crystal, case, theory, remark, result
amorphous InGaZnO4 quenched at 3 K/ps, "O atom (bonded to 1 In and 2 Ga at 1.86 to 2.12 Å), non-defective cell, melt-quench realization 3", LAK on r²SCAN geometries, such values missed their lab check; a learned potential made the glass, ¹⁷O quadrupole coupling constant (C_Q) 4.56 MHz
amorphous In-Ga-O with In:Ga = 1:1, "O atom (bonded to 2 In and 1 Ga; 4.00 Å from the defect) at an O vacancy holding one H (charge +1; as H on metal; the missing O was bonded to 3 In and 1 Ga; nearest metals Ga at 1.9 Å, In at 2.2 Å, In at 2.5 Å, In at 2.8 Å and In at 3.2 Å)", LAK on r²SCAN geometries, such values missed their lab check; a learned potential made the glass, ¹⁷O quadrupole coupling constant (C_Q) 5.13 MHz
amorphous InGaZnO_x (In/Ga/Zn molar ratio 2/1/2), "O atom (bonded to 1 In, 1 Ga and 1 Zn; 3.50 Å from the defect) at an O vacancy holding two H (charge 0; as two H on metals; the missing O was bonded to 2 In and 2 Zn; nearest metals In at 2.2 Å, In at 2.2 Å, Zn at 2.6 Å, Zn at 3.1 Å and In at 3.7 Å)", HSE06 on r²SCAN geometries, such values missed their lab check; a learned potential made the glass, ¹⁷O quadrupole coupling constant (C_Q) 4.29 MHz
amorphous InGaZnO_x (In/Ga/Zn molar ratio 5/1/3), "O atom (bonded to 1 In, 1 Ga and 2 Zn; 3.18 Å from the defect) at an O vacancy holding one H (charge +1; as H on metal; the missing O was bonded to 3 In and 1 Ga; nearest metals Ga at 1.8 Å, In at 2.2 Å, In at 2.3 Å, In at 2.3 Å and In at 3.4 Å)", LAK on r²SCAN geometries, such values missed their lab check; a learned potential made the glass, ¹⁷O quadrupole coupling constant (C_Q) 3.05 MHz
amorphous InGaZnO_x (In/Ga/Zn molar ratio 2/1/1), "O atom (bonded to 1 In, 1 Ga and 1 Zn; 3.57 Å from the defect) at interstitial H (charge -1; as H on metal; nearest metals In at 1.7 Å, In at 2.1 Å, Zn at 2.5 Å, In at 3.2 Å and In at 3.4 Å)", r²SCAN, such values missed their lab check; a learned potential made the glass; usually not the lowest form at this charge; includes a lasting rearrangement of the glass, ¹⁷O quadrupole coupling constant (C_Q) 4.71 MHz; EFG asymmetry parameter η 0.89
amorphous In-Zn-O with In:Zn = 1:5, "O atom (bonded to 4 Zn; 2.49 Å from the defect) at interstitial H (charge -1; as H on metal; nearest metals Zn at 1.6 Å, Zn at 1.9 Å, Zn at 2.4 Å, Zn at 2.4 Å and Zn at 2.9 Å)", r²SCAN, such values missed their lab check; a learned potential made the glass; usually not the lowest form at this charge, ¹⁷O quadrupole coupling constant (C_Q) 0.93 MHz; EFG asymmetry parameter η 0.80
amorphous InGaZnO_x (In/Ga/Zn molar ratio 1/1/2), "O atom (bonded to 2 In, 1 Ga and 1 Zn; 2.47 Å from the defect) at interstitial H (charge -1; as H on metal; nearest metals Ga at 1.7 Å, In at 1.9 Å, Zn at 2.7 Å, In at 3.1 Å and Zn at 3.2 Å)", LAK on r²SCAN geometries, such values missed their lab check; a learned potential made the glass; usually not the lowest form at this charge, ¹⁷O quadrupole coupling constant (C_Q) -2.28 MHz
amorphous InGaZnO_x (In/Ga/Zn molar ratio 1/4/1), "O atom (bonded to 2 In, 1 Ga and 1 Zn; 3.63 Å from the defect) at an O vacancy (charge +2; the missing O was bonded to 2 In and 1 Ga; nearest metals Ga at 2.2 Å, In at 2.5 Å, In at 2.6 Å, Ga at 3.1 Å and In at 3.4 Å)", LAK on r²SCAN geometries, such values missed their lab check; a learned potential made the glass, ¹⁷O quadrupole coupling constant (C_Q) -3.18 MHz
amorphous InGaZnO_x (In/Ga/Zn molar ratio 4/2/3), "O atom (bonded to 2 In and 2 Zn at 1.94 to 2.21 Å), non-defective cell, melt-quench realization 5", LAK on r²SCAN geometries, such values missed their lab check; a learned potential made the glass, ¹⁷O quadrupole coupling constant (C_Q) -2.52 MHz
amorphous In-Zn-O with In:Zn = 2:1, "O atom (bonded to 3 In at 2.10 to 2.15 Å), non-defective cell, melt-quench realization 1", HSE06 on r²SCAN geometries, such values missed their lab check; a learned potential made the glass, ¹⁷O quadrupole coupling constant (C_Q) 5.28 MHz
amorphous InGaZnO_x (In/Ga/Zn molar ratio 2/2/1), "O atom (bonded to 3 Ga at 1.87 to 1.91 Å), non-defective cell, melt-quench realization 8", LAK on r²SCAN geometries, such values missed their lab check; a learned potential made the glass, ¹⁷O quadrupole coupling constant (C_Q) 4.90 MHz
amorphous In-Ga-Zn oxide (In:Ga:Zn = 3:1:1), "O atom (bonded to 3 In and 1 Ga; 3.27 Å from the defect) at interstitial H (charge -1; as H on metal; nearest metals In at 1.9 Å, In at 1.9 Å, Ga at 2.7 Å, Zn at 3.0 Å and Zn at 3.0 Å)", HSE06 on r²SCAN geometries, "such values missed their lab check; a learned potential made the glass; usually not the lowest form at this charge; includes a lasting rearrangement of the glass; the sign means little, as η is near 1", ¹⁷O quadrupole coupling constant (C_Q) 2.51 MHz